{"compound": "amorphous InGaZnO4 of low density (4.75 g/cm³)", "system": "O atom (bonded to 2 In and 2 Zn; 3.66 Å from the defect) at an O vacancy holding one H (charge -1; as H on metal; the missing O was bonded to 2 In and 1 Zn; nearest metals In at 1.4 Å, In at 2.4 Å, Zn at 2.6 Å, Ga at 3.1 Å and In at 3.7 Å)", "method": "r2SCAN", "remark": "such values missed their lab check; a learned potential made the glass; metals trap two of the electrons, and in HSE06 such forms are almost never as stable as charge +1", "quadrupole coupling C_Q of ¹⁷O [MHz]": 2.43, "field-gradient asymmetry η": 0.41}